compound & case & method & remark & average H–N ICOHP of added H bonded to 1 N [eV] & mean ICOBI per H–N bond, added H with 1 N neighbours \\
\hline
HF-adsorbed AlN(10$\bar{1}$0) (surface density 1.1 HF nm⁻², no preadsorbed species) & A = 0.93 nm² per surface cell & r2SCAN+rVV10 & from a provisional projection & -8.55 & 0.86 \\